Computed values

Formula	System	Theory	Remark	Surface stress along the cell's 5.23 Å edge (positive if tensile) [N/m]	Surface stress perpendicular to the cell's 5.23 Å edge (positive if tensile) [N/m]	Magnitude of the shear surface stress along the cell's 5.23 Å edge [N/m]
unsupported (-101) nanosheet comprising 8 cationic layers of m-ZrO$_2$ (P21/c)	HCl coverage of 1 per 35 Å² on each side	r2SCAN+rVV10	not checked against measurements	0.66	2.36	0.01